DFT results

optB86b-vdW run on parallel heterobilayer of MgBr₂ on SnSe₂ with AbC AbC stacking, sites lettered from the bottom, anions in capitals, strained to a common lattice (remark: not checked against measurements) finished: VB edge position relative to E_vac on the upper side = -5.960 eV, E_CBM w.r.t. the vacuum above the top surface = -5.231 eV
HISS run on zinc-blende AlAs (F-43m), O on As's site, net spin 1 μB at charge 0 and 0 μB at charge -1 (remark: one vibration describes it poorly; from an extrapolated curve; such barriers missed their lab check, and real ones can be far lower) finished: height of the crossing point above the initial-state minimum in the configuration coordinate diagram, hole capture at q = -1 = 0.30 eV
PBE0-D3(BJ)//ωB97X-D3(BJ) run on vapor-phase ligand metathesis of AlF₃ with SiH(CH₃)₃ giving AlHF₂ and SiF(CH₃)₃ (remark: not checked against measurements; the saddle lies below the separated products) finished: enthalpy of activation at 298 K (singlet pathway, from separated reactants) = 3.4 kJ/mol
PBE0-D3(BJ)//ωB97X-D3(BJ) run on gaseous CoCp(CO)(NCMe)⁺, doublet, cation of: (acetonitrile)(carbonyl)(cyclopentadienyl)cobalt finished: E_el(quartet) − E_el(doublet) = 0.52 eV
HSE06 (partly with r²SCAN force constants) + T-matrix and Boltzmann transport run on 3C-SiC (F-43m), Mn on Si's site, neutral, 3 unpaired electrons, 1e20 defects/cm³ (remark: the same calculation in r2SCAN missed its lab check; leaves out scattering by the defect's spin or reorientation; rough, as its electronic state depends on the k-points; rough, as a distortion around the defect is nearly unstable) finished: drop in κ_lat at T = 300 K = 84 %, 1/κ_defective − 1/κ_pristine at 300 K = 9.9 m K/kW
HSE06 ΔSCF on r²SCAN geometries run on non-crystalline In–Ga–Zn oxide with [In]:[Ga]:[Zn] = 3:1:1, In atom (with a share of the trapped electrons; neighbours O at 2.11, 2.27 and 2.28 Å; nearest metal In at 2.94 Å; 2.64 Å from the defect) at an O vacancy holding one H (charge -1; as H on metal; the missing O was bonded to 2 In and 2 Zn; nearest metals Zn at 1.7 Å, In at 2.2 Å, Zn at 2.3 Å, In at 2.6 Å and Zn at 3.7 Å) (remark: not checked against measurements; a learned potential made the glass; it may ionize in a larger cell; metals trap two of the electrons, and in HSE06 such forms are almost never as stable as charge +1; without the cell's charged background, about 0.2 eV higher per unit of positive charge) finished: In 3d core-level binding energy shift relative to the In average in the defect-free film = -0.64 eV
DD-r²SCAN run on monoclinic HfO₂, Ba–Ta complex (Ba_Hf–Ta_Hf), net spin 0 μB at charge +1 and 1 μB at charge 0 (remark: one charge is never the lowest (negative U); such values missed their lab check) finished: vertical emission energy for radiative capture of an electron by the defect in charge state +1 = 0.66 eV
LAK on r²SCAN geometries run on a-In-Ga-O (cation ratio In:Ga = 2:1), O atom (bonded to 3 In and 1 Ga at 1.96 to 2.28 Å), defect-free, quenched sample 4 (remark: such values missed their lab check; a learned potential made the glass) finished: electric quadrupole coupling constant C_Q of the O-17 nucleus = -2.12 MHz